Calculated properties

Sc3Cu4 (I4/mmm), (001) plane strained biaxially by -0.8%; r²SCAN; net spin moment 0.15 Bohr magnetons per atom
Nb2SnVS8 (Pmm2); r2SCAN+D3(BJ)-ATM (remark: doubtful); spin polarization near the Fermi level -11.53 %
AuTlTe2 (I-42d); HSE; computed band gap Eg 0.00 eV
Co7Ir (P4/mmm); r²SCAN (remark: doubtful: it relaxed to a cell whose proportions differ from the given one's by over 8%); electronic density of states near the Fermi level (within about 0.2 eV) 0.905 states/eV per atom; spin polarization near the Fermi level -71.08 %; maximum spin magnetic moment on a single atom 2.029 Bohr magnetons
Ni2SiO4 (Fd-3m), pressurized to 20 GPa; HSE; lattice parameter a 7.848 Å; density 5.756 g/cc; average nearest-neighbor distance 1.734 Å; distance from oxygen to the closest atom in its first coordination shell 1.626 Å; longest center-to-vertex distance in the O coordination polyhedron 1.626 Å; relative volume variation -7.268 % [measured: Ni2SiO4 (spinel, Fd-3m): a = 8.02 Å (high-pressure form); Ni2SiO4 (spinel, Fd-3m) at ambient pressure: density 5.346 g/cm³ (from X-ray cell)]
Mn2GeCl6 (C2/m); rVV10 (remark: doubtful); hole eff. mass (directional harmonic avg.) 2.113 m_0
CuAuIn (Imma); PET-OMat-S (machine-learned potential); bulk modulus K 81 GPa
In3Ag2Co2Sb3 (P3m1); HSE; average volume per atom 21.2 Å³/atom
C18H12Br4 (P-1); HSE06+D3(BJ) (remark: doubtful: the cell isn't fully relaxed); computed band gap Eg 2.07 eV
Ag5Li3 (P4/mmm), +0.5% biaxial strain in the (110) plane; GGA-PBEsol; electronic density of states near the Fermi level (within about 0.2 eV) 0.336 states/eV per atom; elastic strain energy 0.077 meV per atom; half-trace of the in-plane stress tensor (compression negative) 0.274 GPa
Mg2ScWO6 (R3), R3 order with 12% unlike pairs; revTPSS (remark: doubtful: it includes the strain energy of another functional's geometry); energy relative to the R3 ordering with 100% unlike pairs 162.2 meV per atom
ordered Pd4Ga3Sn0.5Ge0.5 (R3), (0001) plane strained biaxially by +1%; GGA-PBEsol; average volume per atom 15.2 Å³/atom
HoPo (I4/mmm), (001) plane strained biaxially by +3%; MS-PBEl; electronic density of states near the Fermi level (within about 0.4 eV) 1.033 states/eV per atom; maximum spin magnetic moment on a single atom 3.365 Bohr magnetons
TlInSn2Bi2 (P1); PET-OMat-S (machine-learned potential); average volume per atom 30.3 Å³/atom
ZrTiSSe3 (Pm), +1.5% uniaxial strain along [001]; HSE; computed band gap Eg 0.51 eV
ordered WMn2Ge0.5Si0.5 (P4/mmm); HSE12; single-crystal elastic constant C33 548.9 GPa; single-crystal elastic constant C44 105.6 GPa; Hill-averaged Poisson ratio 0.285; aggregate compressional wave velocity VP 6.393 km/s; transverse acoustic velocity vT in polycrystalline form 3.507 km/s; ΘD (elastic) 507.0 K
Cu3AsS4 (I-42m), pressurized to 6 GPa; GGA-PBEsol; electronic density of states near the Fermi level (within about 0.2 eV) 0.099 states/eV per atom
NbRh4Al (F-43m); HSE; electronic density of states near the Fermi level (within about 0.2 eV) 0.558 states/eV per atom; Voigt–Reuss–Hill shear modulus 76.77 GPa; VRH-averaged elastic modulus E 208.0 GPa; single-crystal elastic constant C11 331.1 GPa; single-crystal elastic constant C12 192.6 GPa; single-crystal elastic constant C44 82.24 GPa
CoNi3Cu4 (Cmm2); MACE-MPA-0 (machine-learned potential); average volume per atom 11.4 Å³/atom
BaPd2Si2 (P4/nmm); MACE-MPA-0 (machine-learned potential); formation enthalpy -0.63 eV/atom
Cd4SnS5 (R-3m); MACE-MPA-0 (machine-learned potential); Voigt–Reuss–Hill shear modulus 26.77 GPa; VRH-averaged elastic modulus E 70.97 GPa; single-crystal elastic constant C11 99.72 GPa; single-crystal elastic constant C12 49.77 GPa; single-crystal elastic constant C13 51.88 GPa; single-crystal elastic constant C33 104.2 GPa
Ti2AlC MAX phase, +1% uniaxial strain parallel to [0001]; GGA-PBEsol; average volume per atom 13.7 Å³/atom
Fe3AlGe2 (P6/mmm); GGA-PBEsol; net spin moment 0.69 Bohr magnetons per atom
Tl3Ga3Se4Te2, two-dimensional crystal; GGA-PBEsol; computed smallest valence-to-conduction band gap at the same k-point 0.528 eV